First-principles data

With r2SCAN on HSE06 geometries, we obtain for the Be_Al-C_N associate in 2H-aluminium nitride (charge -1, spin 1/2, about C3v symmetry, nucleus: N with 1 Be at 1.77 Å and 3 Al at 1.88 to 1.89 Å, 3.09 Å from the atom with the most spin, mean of 3 alike) a ¹⁴N NQCC of -0.27 MHz and a ∫(ρ↑ − ρ↓) dV over the atom's Voronoi cell of 0.034 electrons. With harmonic transition-state theory on optB88-vdW//rev-vdW-DF2, we obtain for the reaction of adsorbed Al(CH3)2Cl with adsorbed CuCl to form adsorbed Al(CH3)2Cl2 and an adsorbed copper atom on Al/Cu-terminated η2-CuAl(001), with cell axes ordered b < c < a (remark: the same calculation in rev-vdW-DF2 missed its lab check on barriers) a lg(kf/s⁻¹) at 200 °C, site-normalised, unit coverages of 3.0, a lg(kf/s⁻¹) at 300 °C, site-normalised, unit coverages of 4.6, a lg(kf/s⁻¹) at 400 °C, site-normalised, unit coverages of 5.7 and a base-10 logarithm of the per-site reverse rate constant in s⁻¹ at 300 °C and unit coverages of 6.2. With ωB97M-V/SMD//B3LYP-D4, we obtain for aqueous-phase scission of the Si-N linkage of the cluster Si(NHSiH3)2(OH)-NHSiH3 (model for Si3N4) by AcOH (3 extra explicit H2O, [etchant] = 1 M, associative pathway) (remark: this method missed its lab check) a ΔG of the reactant complex vs. separated reactants (25 °C) of 22.6 kJ mol⁻¹, a relative Gibbs energy of TS1 (Si-O formation, 25 °C, separated reactants taken as zero) of 54.6 kJ mol⁻¹, a G_rel of the intermediate (adduct, 25 °C, separated reactants as reference) of 20.1 kJ mol⁻¹, a ΔG of TS2 vs. separated reactants (Si–N cleavage, 25 °C) of 33.9 kJ mol⁻¹ and a ΔG(separated reactants → product complex) at 25 °C of 3.9 kJ mol⁻¹. Calculations on the gas-phase dissociative electron attachment e⁻ + Co(EtCp)F → Co(EtCp)⁻ + F with r2SCAN-D4//ωB97X-D3(BJ) (remark: not checked against measurements) yield a thermochemical threshold Eth(0 K) of 4.50 eV. With rev-vdW-DF2, we obtain for the reaction Co(iPr-dad)2(g) + Si2H6(g) → CoSi2(s) + 4 CH3CCH(g) + 4 HCN(g) + 9 H2(g) (iPr-dad: 1,4-diisopropyl-1,4-diazabutadiene) (remark: this method missed its lab check, putting depositions too far uphill) a reaction energy without zero-point or thermal corrections of 14.25 eV, a free energy change of the reaction at 200 °C, 1 bar of each gas of 1.74 eV, a free energy change of the reaction at 300 °C, 1 bar of each gas of -0.43 eV and a free energy change of the reaction at 400 °C, 1 bar of each gas of -2.61 eV. With r2SCAN+rVV10, we obtain for a gain peak (mostly the C-H stretch of CH3 bonded to N; the higher in wavenumber of 2 such) in the infrared difference spectrum (after less before, reacting groups only, field normal to the surface, 20 cm-1 line width) of the step SiMe3(NMe2) → SiMe3* + NMe2* on clean (111) surface of aluminum (A_cell = 1.1 nm²) (remark: such values missed their lab check in r2SCAN+rVV10; the product may have lower forms) a harmonic frequency ω of 2963 1/cm. With LAK on r2SCAN geometries, we obtain for an O vacancy holding one H (charge 0; as H on metal; the missing O was bonded to 1 In, 1 Ga and 2 Zn; nearest metals Ga at 1.6 Å, In at 2.0 Å, Zn at 2.6 Å, Zn at 2.7 Å and Zn at 2.7 Å) in amorphous In-Ga-Zn oxide (In:Ga:Zn = 5:1:6) (remark: not checked against measurements; a learned potential made the glass; it may ionize in a larger cell; this form is never the stable one in HSE06) an rms width of the whole ESR spectrum from In, Ga and H hyperfine coupling of 173.1 mT, a standard deviation of the complete electron paramagnetic resonance line shape from hyperfine coupling to all indium, gallium and hydrogen nuclei but the single largest contributor of 51.4 mT and a spin participation ratio (as a fraction of a cell of about 160 atoms) of 0.061. Calculations on gaseous SnF2(NH2)2 (name: diamidodifluorotin) with binary-encounter-Bethe (BEB) theory on G0W0 levels//ωB97X-D3(BJ) (remark: not checked against measurements) yield an electron energy at the ionization cross section maximum of 89 eV. With ωB97M-V/SMD//B3LYP-D4, we obtain for the second intermediate in the aqueous cleavage of the In-O bond of In(OH)2(H2O)-OIn(OH)2(H2O) (a cluster model of In2O3) by acetic acid (3 further explicit waters, etchant at 1 mol/L, a path on which the metal first binds the new group; at this point: with the bond whole and a new group other than water on the metal) a Wiberg index of the scissile In–O bond to the leaving group of 0.40, an intrinsic atomic orbital (IAO) charge on the In center of 1.56 e and an intrinsic atomic orbital (IAO) charge of the departing oxygen of -0.90 e. Calculations on the surface step ZrBr2* + H* → ZrBr* + HBr* on ZrSi2(021) (Si termination, cell setting c < a < b) with RPBE//rev-vdW-DF2 (remark: this method puts whole depositions too far uphill) yield a ΔE_rxn (species adsorbed separately) of 1.89 eV. With r2SCAN on HSE06 geometries, we obtain for the Sr_Hf-W_Hf associate in m-hafnium dioxide (charge -2, spin 1, about C1 symmetry, nucleus: Hf with 7 O at 2.04 to 2.24 Å, 3.53 Å from the atom with the most spin) a ∫(ρ↑ − ρ↓) dV over the atom's Voronoi cell of 0.004 electrons. With CCSD(T)//ωB97X-D3(BJ), we obtain for the gas-phase dissociative electron attachment e⁻ + RhCp(NH3) → Rh(NH3)⁻ (as loosely held pieces) + Cp (remark: not checked against measurements) a thermochemical threshold Eth(0 K) of 3.12 eV.